Computed values

Formula, Symmetry, Case, Method, Remark, Result
NbP, I4_1md, "free-standing (100) slab, 0.67 nm thick,, slab of 4 atomic layers, ordered H adlayer (2.6 atoms/nm²) on the top surface", PBEsol on rescaled r2SCAN geometries, -, Fermi-level DOS normalized per conductor atom 0.661 states/(eV atom)
TaN, Fm-3m, "free-standing (111) slab, 0.38 nm thick,, 3 atomic layers, symmetric Ta termination", PBEsol + non-self-consistent spin-orbit coupling on rescaled r2SCAN geometries, -, DOS at EF 0.413 states/(eV atom)
Al3Zr, I4/mmm, "free-standing (101) slab, 0.83 nm thick,, D0₂₃, 17 atomic layers, symmetric Al termination, cleaved 0.49 Å above the next Al plane", RPBE on rescaled r2SCAN geometries, -, DOS at EF 0.647 states/(eV atom)
Mo, Im-3m, "Mg randomly substituted for Mo, 6.0 for every 100 atomic sites of the perfect crystal", r2SCAN on PBEsol geometries, -, DOS at EF 0.53 states/(eV atom)
Ru60Ta15C25 as a non-crystalline solid, -, from a melt-quench simulation, PBEsol, some light atoms bonded to each other; a learned potential made the glass, DOS at EF 0.71 states/(eV atom)
Al, Fm-3m, "As randomly substituted for Al, 12.0 for every 100 atomic sites of the perfect crystal", LDA on PBEsol geometries, -, DOS at EF 0.41 states/(eV atom)
Al3Sc, Pm-3m, "Sb randomly substituted for Al, 16% of Al sites, equivalent to 12.0 per 100 total lattice sites", LDA on PBEsol geometries, -, DOS at EF 0.43 states/(eV atom)
PtAl2, Fm-3m, "free-standing (110) slab, 2.29 nm thick,, thickness of 11 atomic planes", PBEsol + non-self-consistent spin-orbit coupling on rescaled r2SCAN geometries, -, DOS at EF 0.424 states/(eV atom)
Pd2Al3, P-3m1, "isolated [0001] nanowire with a diameter of 0.82 nm, made, 17 atoms per unit cell, composition Al10Pd7", r2SCAN, -, DOS at EF 0.362 states/(eV atom)
Ta2N, P-3m1, "free-standing 0.49 nm thick (0001) film, 3 atomic layers, both faces Ta-terminated and cut 1.26 Å above the next N layer", PBEsol on rescaled r2SCAN geometries, -, DOS at EF 0.465 states/(eV atom)
OsSi, Pm-3m, "isolated [110] nanowire with a diameter of 0.56 nm, made, 8 atoms per unit cell, composition Os4Si4", RPBE on rescaled r2SCAN geometries, -, DOS at EF 0.627 states/(eV atom)
TiSi2, Fddd, "Cl randomly substituted for Si, 9% of Si sites, equivalent to 6.2 per 100 total lattice sites", PBEsol, -, DOS at EF 0.36 states/(eV atom)